crystal, case, functional, remark, result
amorphous SiO2 with 1.4 free OH per nm², "etch step (*O)3Si(OH) + H2O(g) → (*O)2Si(OH)2 + *OH (H2O breaking the Si-O back bond), at the Si that starts bonded to O at 1.62, O at 1.64, O at 1.64 and O at 1.66 Å, whose 1.66 Å bond breaks, 1.45 nm² cell", r²SCAN+rVV10, "one patch of a glass that a learned potential made; one site of one small amorphous model; other bonds change too; the surface is metastable, as it has a lower form; charges from the smooth valence density", Bader charge summed over all atoms from the incoming gas in the adsorbed-product configuration -0.08 e
Si0.5Ge0.5(100)-(2×1) with one H per dimer atom, "etch step (*Ge)2(*SiH)GeH + F2(g) → (*Ge)2GeHF + *SiHF (F2 breaking the Ge-Si dimer bond), cell area 1.22 nm²", r²SCAN+rVV10, one random arrangement of the alloy, "zero-point vibrational energy correction to the reaction energy, separated reactants to product 0.07 eV"